DFT results

With HSE06, we obtain for MoAs (molybdenum monoarsenide) (P6₃/mmc, No. 194) an elastic Debye temperature of 513.3 K.

With r²SCAN, we obtain for Sn₂MgCl₆ (C2/m, No. 12) a mean electron mass of 0.63 m_e.

Calculations on NbRb₂FrTe₄ (I4̄2m, No. 121) with r²SCAN yield an energy of formation of -0.98 eV/atom.

Calculations on SnNi₂Sb (P6̄m2, No. 187) (under biaxial strain of +0.75% in the (112̄0) plane) with PET-OMat-S (machine-learned potential) yield an energy relative to the unstrained cell of 0.866 meV/atom and a mean in-plane stress, positive in tension of 1.036 GPa.

With SevenNet-0 (machine-learned potential), we obtain for AuRb₄H₃ (Fmmm, No. 69) a volume of 33.9 Å³/atom.

Calculations on IrAl7 (Fm-3m) with r²SCAN yield a density of states within about 0.2 eV of the Fermi level of 0.379 states/eV per atom.

With GW (G0W0 from r2SCAN), we obtain for SiSn (P3̄m1, No. 164) ([112̄0] axis strained uniaxially by -1%) (remark: doubtful) a theoretical band gap of 0.69 eV.

With PBEsol, we obtain for CuLi₂SbS₄ (Pc, No. 7) (under biaxial strain of +2% in the (001) plane) a volume of 21.2 Å³/atom.

With r2SCAN+D3(BJ), we obtain for WMo2S2Se2Te2 (P3m1) (-3% biaxial strain in the (0001) plane) a lattice constant a of 3.220 Å, a lattice constant c of 20.67 Å, a density of 7.628 g/cm³, a mean distance to the nearest neighbour of 2.534 Å, a shortest distance from Te to its first shell of neighbours of 2.675 Å and a longest distance from Te to its first shell of neighbours of 2.676 Å.

With PET-MAD-S 1.6+D3(BJ) (machine-learned potential), we obtain for PS3F (Pc) a volume of 22.9 Å³/atom.

With PET-OMAD-S (machine-learned potential), we obtain for AgSn2InTe4 (P2/m) (-1.5% biaxial strain in the (100) plane) a volume of 27.9 Å³/atom.

With DD-RSH-CAM, we obtain for MgTlSbBr₆ (P312, No. 149) (at 1 gigapascals) a theoretical band gap of 3.92 eV.